We ran r2SCAN+rVV10 on nitrosyl hexafluorophosphate (Cc) and found that its crystal density is 2.83 g/cm^3, its decomposition energy ΔEd (compound minus competing phases) is -43 meV/atom and its E_coh is 3.98 eV/atom.

When Nb6AuIn (Pm-3) is calculated with r²SCAN, the crystal density is 9.93 g/cm^3, the decomposition energy ΔEd (compound minus competing phases) is 34 meV/atom, the E_coh is 5.63 eV/atom and the D(EF) is 1.50 per eV per atom.

We ran r²SCAN on Tl2Pb3O4 (C2/c) and found that its crystal density is 7.96 g/cm^3, its decomposition energy ΔEd (compound minus competing phases) is 33 meV/atom and its E_coh is 3.68 eV/atom.

We ran r2SCAN+D4 on tetragonal zircon BiVO4 (I41/amd) and found that its crystal density is 6.31 g/cm^3 and its decomposition energy ΔEd (compound minus competing phases) is 11 meV/atom. Experiment gives it a density of 6.25 g/cm³ (dreyerite, X-ray).

We ran r²SCAN on CaNi2Cu2Al (Cmmm) and found that its crystal density is 5.88 g/cm^3, its decomposition energy ΔEd (compound minus competing phases) is 41 meV/atom, its E_coh is 4.06 eV/atom and its D(EF) is 0.40 per eV per atom.

When MoSi12As6 (R-3) is calculated with r²SCAN, the crystal density is 3.51 g/cm^3, the decomposition energy ΔEd (compound minus competing phases) is 284 meV/atom, the E_coh is 4.02 eV/atom and the D(EF) is 0.24 per eV per atom.

We ran r2SCAN+rVV10 on Nd14Bi6O15 (Amm2) and found that its crystal density is 7.63 g/cm^3, its decomposition energy ΔEd (compound minus competing phases) is 34 meV/atom and its D(EF) is 0.12 per eV per atom.

We ran r²SCAN on Nb13Ge3 (Fm-3) and found that its crystal density is 8.54 g/cm^3, its decomposition energy ΔEd (compound minus competing phases) is 1 meV/atom, its E_coh is 6.24 eV/atom and its D(EF) is 0.89 per eV per atom.

When CoNi3H6 (R3) (no spin) is calculated with r²SCAN, the crystal density is 6.68 g/cm^3, the E_coh is 3.15 eV/atom and the D(EF) is 0.426 per eV per atom.

We ran r²SCAN on Y4CoN5 (Immm) and found that its crystal density is 6.01 g/cm^3, its decomposition energy ΔEd (compound minus competing phases) is 28 meV/atom, its E_coh is 6.06 eV/atom and its D(EF) is 0.02 per eV per atom.

We ran r²SCAN on Zr2SiS2 (P4/nmm) and found that its crystal density is 5.11 g/cm^3, its decomposition energy ΔEd (compound minus competing phases) is 59 meV/atom, its E_coh is 5.89 eV/atom and its D(EF) is 0.45 per eV per atom.

When NaW3O8 (Amm2) is calculated with r²SCAN, the crystal density is 7.95 g/cm^3, the decomposition energy ΔEd (compound minus competing phases) is 60 meV/atom, the E_coh is 6.20 eV/atom and the D(EF) is 0.23 per eV per atom.

We ran r²SCAN on PrFeO4 (Cmc2_1) and found that its crystal density is 6.24 g/cm^3 and its decomposition energy ΔEd (compound minus competing phases) is 21 meV/atom.

When CsInSb4 (Pnma) is calculated with r2SCAN+rVV10, the crystal density is 5.38 g/cm^3, the decomposition energy ΔEd (compound minus competing phases) is -17 meV/atom and the E_coh is 2.76 eV/atom.

When Cs2InAsTe (C2/m) is calculated with r2SCAN+rVV10, the crystal density is 4.56 g/cm^3 and the E_coh is 2.80 eV/atom.

When Cs2CdGeTe4 (C2/c) is calculated with r2SCAN+rVV10, the crystal density is 4.82 g/cm^3, the decomposition energy ΔEd (compound minus competing phases) is 11 meV/atom and the E_coh is 2.86 eV/atom.

When mercury(II) metavanadate (C2/m) is calculated with r2SCAN+D4, the crystal density is 5.47 g/cm^3 and the decomposition energy ΔEd (compound minus competing phases) is 21 meV/atom.

We ran r²SCAN on 1T-lithium titanium disulfide and found that its crystal density is 3.06 g/cm^3, its decomposition energy ΔEd (compound minus competing phases) is -31 meV/atom, its E_coh is 4.68 eV/atom and its D(EF) is 0.31 per eV per atom.

When Mg14CdMnO16 (P4/mmm) is calculated with r2SCAN+U, the crystal density is 4.08 g/cm^3 and the decomposition energy ΔEd (compound minus competing phases) is 38 meV/atom.

We ran r²SCAN on CuBe2AlSe4 (I-4) and found that its crystal density is 4.57 g/cm^3, its decomposition energy ΔEd (compound minus competing phases) is 16 meV/atom and its E_coh is 3.98 eV/atom.

When YScN2 (R-3m) is calculated with r²SCAN, the crystal density is 5.17 g/cm^3, the decomposition energy ΔEd (compound minus competing phases) is 59 meV/atom and the E_coh is 6.44 eV/atom.

When silver monochloride (Pm-3m) is calculated with r2SCAN+rVV10, the crystal density is 6.24 g/cm^3, the decomposition energy ΔEd (compound minus competing phases) is 104 meV/atom and the E_coh is 2.81 eV/atom. In the lab, AgCl (Fm-3m) shows a cohesive energy of 127 kcal/mol (six-coordinate structure). In the lab, AgCl (halite type, Fm-3m) shows a density of 5.55 g/cm³ (X-ray density).

When CdZnTe2 (I-42d) is calculated with r2SCAN+rVV10, the crystal density is 5.77 g/cm^3, the decomposition energy ΔEd (compound minus competing phases) is 4 meV/atom and the E_coh is 2.53 eV/atom.

We ran r²SCAN on TcBe3 (Pm-3m) and found that its crystal density is 5.41 g/cm^3, its decomposition energy ΔEd (compound minus competing phases) is 55 meV/atom, its E_coh is 4.70 eV/atom and its D(EF) is 0.35 per eV per atom.

We ran r2SCAN+U on Na2NiHfO4 (P2/c) and found that its crystal density is 6.37 g/cm^3 and its decomposition energy ΔEd (compound minus competing phases) is 22 meV/atom.

When Cu3AgZn4 (I4/mmm) is calculated with r²SCAN, the crystal density is 8.77 g/cm^3, the E_coh is 2.62 eV/atom and the D(EF) is 0.241 per eV per atom.

We ran r2SCAN+rVV10 on KPrSnTeSe2 (P3m1) and found that its crystal density is 5.04 g/cm^3 and its decomposition energy ΔEd (compound minus competing phases) is 48 meV/atom.

We ran r²SCAN on MnBeB3 (Cm) and found that its crystal density is 4.22 g/cm^3, its decomposition energy ΔEd (compound minus competing phases) is 94 meV/atom, its E_coh is 5.28 eV/atom and its D(EF) is 0.06 per eV per atom.

We ran r²SCAN on Nd2GeO5 (P2_1/c) and found that its crystal density is 6.31 g/cm^3. Experiment gives Nd2GeO5 (phase not stated) a density of 6.55 g/cm³.

We ran rev-vdW-DF2 on InS2 (R3m) and found that its crystal density is 4.58 g/cm^3, its decomposition energy ΔEd (compound minus competing phases) is 347 meV/atom and its D(EF) is 0.84 per eV per atom.

When AuCl (F-43m) is calculated with r2SCAN+rVV10, the crystal density is 7.50 g/cm^3, the decomposition energy ΔEd (compound minus competing phases) is 432 meV/atom, the E_coh is 2.45 eV/atom and the D(EF) is 0.03 per eV per atom. Measurements on AuCl (I41/amd) find a density of 7.8 g/cm³ (293 K, pycnometry) and a cohesive energy of 526 kJ/mol (heats of formation).

When Mg13GeO12 (R-3m) is calculated with r²SCAN, the crystal density is 3.73 g/cm^3, the decomposition energy ΔEd (compound minus competing phases) is 40 meV/atom, the E_coh is 5.04 eV/atom and the D(EF) is 0.02 per eV per atom.